Calculated properties

* a-InGaZnO$_4$ (6.9 OH/nm²), reaction O-H* + RuO4 → O-RuO3(OH)*, 1.16 nm² cell, gas at 10 Pa: transition-state theory on r2SCAN+rVV10 (remark: this method missed its lab check on sticking probabilities; one patch of a glass that a learned potential made; the product can fall back, so it assumes a further step that takes 1 s; the slab has a lower form; with estimated vibrations) log10 of the site-normalised net rate (s⁻¹) at 150 °C, parallel reactions not considered -11.8, log10 of the site-normalised net rate (s⁻¹) at 250 °C, parallel reactions not considered -12.0, log10 of the site-normalised net rate (s⁻¹) at 350 °C, parallel reactions not considered -12.1, log10 of the site-normalised net rate (s⁻¹) at 450 °C, parallel reactions not considered -12.2
* β-Si$_3$N$_4$(0001) (surface groups per nm²: 6.0 Si-H, 6.0 NH), bis(ethylcyclopentadienyl)ruthenium adsorbed, 1.50 nm² cell: transition-state theory on HSE06-D3(BJ)//r2SCAN+rVV10 (remark: not checked against measurements) activation energy of non-dissociative desorption at 250 °C (Arrhenius) 0.82 eV, log10 of the rate constant for non-dissociative desorption in s⁻¹ at 150 °C 7.5, log10 of the rate constant for non-dissociative desorption in s⁻¹ at 250 °C 9.4, log10 of the rate constant for non-dissociative desorption in s⁻¹ at 350 °C 10.7, log10 of the rate constant for non-dissociative desorption in s⁻¹ at 450 °C 11.6
* Si(100)-2×1 fully covered by H–Si–Si–NH$_2$ dimers with the same orientation along the row, reaction Si-H* + MoCl5 → Si-Cl* + MoHCl4 at a full inhibitor layer of butanethiol (bound by BuSH + NH2* → C4H9S* + NH3; 3.4 per nm²), less one molecule per cell,, 1.18 nm² cell, gas at 10 Pa: transition-state theory on optB88-vdW//r2SCAN+rVV10 (remark: not checked against measurements; an electron may have moved between the precursor and the surface; with estimated vibrations) Arrhenius activation energy of the reaction from the adsorbed state at 400 °C 0.99 eV, lg(k/s⁻¹) for the reaction starting from the adsorbed state, 400 °C 6.0, log10 of the back-reaction rate constant in s⁻¹ at 400 °C 9.1, base-10 logarithm of the reactive sticking coefficient, 400 °C -2.2
* hexagonal La$_2$O$_3$(0001) surface with a hydroxyl density of 10.0 OH/nm², reaction Ru(tmm)(CO)3 → RuC7H6O3* (in which the surface's O-H bond parts; Ru(tmm)(CO)3 = tricarbonyl(trimethylenemethane)ruthenium) at a full inhibitor layer of butanethiol (bound by BuSH + OH* → C4H9S* + H2O; 5.8 per nm²), less one molecule per cell,, 1.20 nm² cell, gas at 10 Pa: transition-state theory on optB88-vdW//r2SCAN+rVV10 (remark: not checked against measurements; a higher saddle may lie on the way; an unconfirmed saddle; the slab has a lower form; the surface has many forms, and lower ones may exist; with estimated vibrations) Arrhenius activation energy of the reaction from the adsorbed state at 250 °C 2.41 eV, lg(k/s⁻¹) for the reaction starting from the adsorbed state, 250 °C -10.9, log10(r$_{fwd}$ / s⁻¹) per site at 250 °C, reverse reaction neglected -17.2
* a-Al$_2$O$_3$ (7.2 OH/nm²), reaction Ru(acac)3 → Ru(acac)2* + acac* (Ru(acac)3 = tris(acetylacetonato)ruthenium), 2.22 nm² cell, gas at 10 Pa: transition-state theory on optB88-vdW//r2SCAN+rVV10 (remark: r2SCAN+rVV10 missed its lab check on sticking probabilities; a lower, reacted state exists; one patch of a glass that a learned potential made; the slab has a lower form; with estimated vibrations) lg(k/s⁻¹) for the reaction starting from the adsorbed state, 250 °C -7.4
* amorphous HfO2 with 6.7 OH per nm², (cyclopentadienyl)tris(dimethylamido)zirconium adsorbed on a full inhibitor layer of butanethiol (bound by BuSH + OH* → C4H9S* + H2O; 3.3 per nm²), 1.19 nm² cell, gas at 10 Pa: transition-state theory on ωB97M-V//r2SCAN+rVV10 (remark: not checked against measurements; one patch of a glass that a learned potential made; with estimated vibrations) log10 of the equilibrium fractional coverage by the intact molecule at 250 °C, ignoring reactions -6.4
* 4H-SiC(0001), with one H on each top Si atom, reaction Si-H* + Ru(PhEt)(Et-chd) → Si-Ru(Et-chd)(PhEt·H)* (Ru(PhEt)(Et-chd) = (1-ethyl-1,4-cyclohexadiene)(ethylbenzene)ruthenium), 0.98 nm² cell: optB88-vdW//r2SCAN+rVV10 (remark: r2SCAN+rVV10 missed its lab check on barriers; a higher saddle may lie on the way; a lower path may exist; crowded by its periodic images; on the hexagonally stacked one of this polytype's two terraces) activation energy from the adsorbed state 2.52 eV
* Cu (111), bare, reaction HfCl4 → HfCl3* + Cl* at a full inhibitor layer of butyl(dimethylamino)dimethylsilane (bound by SiMe2(nBu)(NMe2) → SiC8H20N* + ½ H2; 1.3 per nm²), 1.48 nm² cell, gas at 10 Pa: transition-state theory on optB88-vdW//r2SCAN+rVV10 (remark: not checked against measurements; from a constrained structure, not a true saddle; the top may be a constrained point on the way into the layer; with estimated vibrations) lg(k/s⁻¹) for the reaction starting from the adsorbed state, 250 °C 10.3, log10 of the back-reaction rate constant in s⁻¹ at 250 °C 10.7
* bare TiN(100), reaction [C2H4S2]H* + Ru(EtCp)2 → [C2H4S2]Ru(EtCp)* + EtCpH (Ru(EtCp)2 = bis(ethylcyclopentadienyl)ruthenium) at a full inhibitor layer of 1,2-ethanedithiol (bound by ethanedithiol → C2H5S2* + ½ H2; 3.4 per nm²), 1.78 nm² cell: r2SCAN+rVV10 (remark: an unconfirmed saddle; other bonds change too; the reference layer relaxed to a lower form) transition-state Bader charge of the reacting S atom -0.24 e, transition-state Bader charge of the reacting H atom 0.20 e, transition-state Bader charge of the reacting Ru atom 0.68 e, transition-state Bader charge of the reacting C atom -0.12 e
* Mo (110), bare, reaction C5H9O* + H2 → C5H10O + H* at a full inhibitor layer of pivalic acid (bound by tBuCOOH → C5H9O* + O* + ½ H2; 2.6 per nm²), 1.54 nm² cell: optB88-vdW//r2SCAN+rVV10 (remark: r2SCAN+rVV10 missed its lab check on layers' densities and losses) E(adsorbed products) − E(separated reactants) -0.41 eV, energy of the separated products relative to the separated reactants 1.82 eV, overall reaction energy, separated reactants to separated products (annealed surface) 1.67 eV, energy of desorption of the volatile product 2.23 eV
* amorphous Si$_2$N$_2$O slab bearing NH$_2$ (1.7 nm⁻²), OH (3.4 nm⁻²) and NH (3.4 nm⁻²), reaction O-[C3H9Si]* + Hf(NMe2)4 → O-Hf(NMe2)3* + [C3H9Si]NMe2 (Hf(NMe2)4 = tetrakis(dimethylamido)hafnium) at a full inhibitor layer of (dimethylamino)trimethylsilane (bound by SiMe3(NMe2) + H* → SiC3H9* + C2H7N; 2.5 per nm²), less one molecule per cell,, 1.18 nm² cell, gas at 10 Pa: transition-state theory on HSE06-D3(BJ)//r2SCAN+rVV10 (remark: not checked against measurements; from a constrained structure, not a true saddle; its edge-sharing tetrahedra may be unusually reactive; one patch of a glass that a learned potential made; the slab has a lower form; with estimated vibrations) log10 of the site-normalised net rate (s⁻¹) at 150 °C, parallel reactions not considered -27.9, log10 of the site-normalised net rate (s⁻¹) at 250 °C, parallel reactions not considered -23.9, log10 of the site-normalised net rate (s⁻¹) at 350 °C, parallel reactions not considered -21.1
* bare W(110), reaction [C4H9S]* + WF6 → F* + [C4H9S]WF5* at a full inhibitor layer of butanethiol (bound by BuSH → C4H9S* + ½ H2; 6.1 per nm²), less one molecule per cell,, 1.48 nm² cell, gas at 10 Pa: transition-state theory on r2SCAN+rVV10 (remark: not checked against measurements; from a constrained structure, not a true saddle; the product can fall back, so it assumes a further step that takes 1 s; the reference layer relaxed to a lower form; with estimated vibrations) log10 of the site-normalised net rate (s⁻¹) at 250 °C, parallel reactions not considered 0.3, log10 of the site-normalised net rate (s⁻¹) at 400 °C, parallel reactions not considered 0.4, log10 of the site-normalised net rate (s⁻¹) at 550 °C, parallel reactions not considered -1.4